First-principles data

## Sc on BeTe(110)
r2SCAN results
interface energy: -1.15 J/m²

## CuInS2(101) (I-42d) with a Cu3Sn(001) (Pmmn) overlayer
r2SCAN+rVV10 results
shortest distance across: 2.44 Å
interface dipole: -0.509 eV

## Ag2SO4(011) (Fddd) with a Mg(10-11) (P63/mmc) overlayer
r2SCAN+rVV10 results
remark: this method failed a lab check: work of separation
work of separation: 2.00 J/m²

## magnesium tantalum nitride (Mg2TaN3) (Cmc21, No. 36)
r2SCAN results
volume: 13.2 Å³ per atom

## BaWO4(112) (I41/a) with a Nb3Si2(100) (P4/mbm) overlayer
r2SCAN+rVV10 results
remark: this method failed a lab check: work of separation
work of separation: 1.54 J/m²

## ScAl3N4(010) (Cm) [wurtzite (11-20)] with a MgMoN2(0001) (P63/mmc) overlayer
r2SCAN+rVV10 results
work of separation: 1.93 J/m²
shortest distance across: 2.00 Å
interface dipole: 0.592 eV

## Ti(10-11) (P63/mmc) with an YPt2(110) (Fd-3m) overlayer
r2SCAN+rVV10 results
work of separation: 4.42 J/m²
shortest distance across: 2.43 Å
contact potential: 0.541 eV

## P4mm BaTiO3(100) on P42/nmc Zn3P2(001)
r2SCAN+rVV10 with HSE06 band edges results
valence offset (film less substrate): -2.91 eV
conduction offset (film less substrate): -0.794 eV

## Sr-terminated SrHfO3(101)/K(110) interface
r2SCAN+rVV10 with HSE06 band edges results
electron barrier: 1.80 eV

## Im-3m Nb(110) on F-43m CdS(110)
r2SCAN+rVV10 results
shortest distance across: 2.52 Å
interface dipole: 0.180 eV

## W(110) (Im-3m) deposited on SrSi6N8(100) (Imm2)
r2SCAN+rVV10 with HSE06 band edges results
remark: this method failed a lab check: a barrier's change between two metals on one substrate
electron barrier: 1.63 eV
hole barrier: 2.81 eV

## SnWO4(010) (Pnna) with an Au(111) (Fm-3m) overlayer
r2SCAN+rVV10 results
shortest distance across: 2.74 Å
interface dipole: 1.22 eV

## Bi2Se3O10(100) (C2/c) with a ZrSi2(021) (Cmcm) overlayer
r2SCAN+rVV10 results
remark: this method failed a lab check: work of separation
work of separation: 1.72 J/m²

## Cu(110) (Fm-3m) deposited on GeO2(10-11) (P3121)
r2SCAN+rVV10 with HSE06 band edges results
remark: this method failed a lab check: a barrier's change between two metals on one substrate
electron barrier: 1.34 eV
hole barrier: 4.09 eV

## TaB2(10-11) (P6/mmm) with a Na(110) (Im-3m) overlayer
r2SCAN+rVV10 results
work of separation: 1.20 J/m²
shortest distance across: 2.65 Å
contact potential: -1.66 eV

## CuS(0001) (P63/mmc) with a TiAl3(001) (I4/mmm) overlayer
r2SCAN+rVV10 results
work of separation: 3.12 J/m²
shortest distance across: 2.22 Å
contact potential: 0.570 eV

## KI(100) (Fm-3m) with a TiS3(001) (P21/m) overlayer
r2SCAN+rVV10 results
work of separation: 0.232 J/m²
shortest distance across: 3.45 Å
interface dipole: 0.0966 eV

## barium tin sulfide (BaSnS3) (P21/c, No. 14), (11-2) face
r2SCAN+rVV10 results
surface energy: 0.41 J/m²

## CoSi(100) (P213) deposited on Sr3Ti2O7(001) (I4/mmm)
r2SCAN+rVV10 with HSE06 band edges results
remark: this method failed a lab check: a barrier's change between two metals on one substrate
electron barrier: 0.628 eV
hole barrier: 2.82 eV

## PdS2/WSe2 bilayer
HSE06 with r2SCAN's spin-orbit shift results
calculated lower sheet's gap: 1.72 eV
calculated upper sheet's gap: 2.21 eV

## LaRh(001) (Cmcm) deposited on Li2S(111) (Fm-3m), fit 2
r2SCAN+rVV10 with HSE06 band edges results
remark: this method failed a lab check: a barrier's change between two metals on one substrate
electron barrier: 1.12 eV
hole barrier: 3.21 eV

## Ba2BiSbO6(11-20) (R-3) deposited on NbFeSb(110) (F-43m)
r2SCAN+rVV10 with HSE06 band edges results
valence offset (film less substrate): -1.34 eV
conduction offset (film less substrate): 0.104 eV

## Ta dissolved in Cu
r2SCAN results
slope of the stacking-fault energy: -0.376 mJ/m² per at.%
stacking-fault energy of the pure metal: 51.1 mJ/m²
volume added per dissolved atom: 7.86 Å³

## Al0.3125Ga0.6875As0.9375Sb0.0625/GaAsSb (Sb fraction 0.125) grown on InP(001)
HSE06 + SOC results
electron barrier from the first layer into the second: -0.269 eV
hole barrier from the first layer into the second: -0.205 eV
calculated first layer's gap: 1.04 eV
calculated second layer's gap: 0.569 eV

## ZnO(10-10) (P63mc) with an AlNbO4(001) (C2/m) overlayer
r2SCAN+rVV10 results
work of separation: 1.11 J/m²
shortest distance across: 1.87 Å
interface dipole: -0.428 eV

## TiO2(100) (P42/mnm) with a LuN(100) (Fm-3m) overlayer
r2SCAN+rVV10 results
work of separation: 0.708 J/m²
shortest distance across: 2.37 Å
interface dipole: -1.43 eV

## B2 RuTi (Pm-3m, No. 221), non-spin-polarized
r2SCAN results
calculated band gap: 0.00 eV
experiment: RuTi (B2, Pm-3m): band gap 0 eV (a metal, no gap)

## InOBr/ZrSeS bilayer
r2SCAN+rVV10 results
binding energy: 10.8 meV/Å²
spacing: 3.35 Å
interface dipole: -0.0471 eV

## NbSb2(001) (C2/m) deposited on BaTiO3(100) (Amm2)
r2SCAN+rVV10 with HSE06 band edges results
remark: this method failed a lab check: a barrier's change between two metals on one substrate
electron barrier: 0.213 eV
hole barrier: 3.30 eV

## GaAs(110) (F-43m) with a BaMgF4(010) (Cmc21) overlayer
r2SCAN+rVV10 results
work of separation: 0.548 J/m²
shortest distance across: 2.21 Å
interface dipole: -1.03 eV

## Ga4GeO8(001) (C2/m) with a PtAs2(100) (Pa-3) overlayer
r2SCAN+rVV10 results
work of separation: 1.17 J/m²
shortest distance across: 1.76 Å
interface dipole: -0.962 eV

## Al0.25Ga0.75As0.0625Sb0.9375/GaSb grown on GaSb(001)
HSE06 + SOC results
electron barrier from the first layer into the second: -0.102 eV
hole barrier from the first layer into the second: -0.135 eV
calculated first layer's gap: 0.827 eV
calculated second layer's gap: 0.589 eV